Simulation summary

formula	symmetry	case	functional	phonon frequency below which 50% of the heat is carried for a grain size of 100 nm [cm⁻¹]	phonon frequency below which 90% of the heat is carried for a grain size of 100 nm [cm⁻¹]
diaspore (AlO(OH))	Pnma	at 300 K	r2SCAN	224	427
tetragonal Bi₂ErO₄Br	No. 123	at 600 kelvin	r2SCAN	64	333
RbV5S8	Cm	at 600 K	r2SCAN	67	170
orthorhombic CeSr₂O₄	No. 55	at 600 kelvin	r2SCAN	77	207
orthorhombic Na₂CaVO₉P₂	No. 62	at 300 kelvin	r²SCAN+U	74	224
monoclinic GeOSe	No. 14	at 300 kelvin	r²SCAN+rVV10	76	227
tetragonal SnMgCa	No. 129	at 600 kelvin	r2SCAN	67	183
CuTaO3	C2/m	at 600 K	r2SCAN	40	256